Computed values

formula, symmetry, case, functional, result
zinc-blende Ge0.5Si0.5, -, point defect B(Ge), r2SCAN, Bader charge of the B atom (defect charge -1) -1.18 e
ordered Hf0.5Zr0.5O2, "P21, #4", "point defect B(O), an ordered alloy, on the 2a site with 2 Zr + 1 Hf + 1 O neighbours at a mean 2.21 Å", r2SCAN, Bader charge of the B atom (defect charge +3) 1.16 e; Bader charge of the B atom (defect charge +2) 0.65 e; Bader charge of the B atom (defect charge +1) 0.24 e; Bader charge of the B atom (defect charge 0) -0.43 e; Bader charge of the B atom (defect charge -1) -0.75 e; Bader charge of the B atom (defect charge -3) -1.76 e